First-principles data

[r²SCAN+rVV10] Cu2Al2Te3Se (space group C2), at 300 K: median mean free path of heat-carrying phonons = 160 nm, median speed of heat-carrying phonons = 2.2 km s⁻¹, median lifetime of the phonons responsible for heat conduction = 64 ps
[r²SCAN+U] O3-type potassium chromite, at 600 K: median mean free path of heat-carrying phonons = 9.0 nm, median speed of heat-carrying phonons = 3.8 km s⁻¹, median lifetime of the phonons responsible for heat conduction = 2.7 ps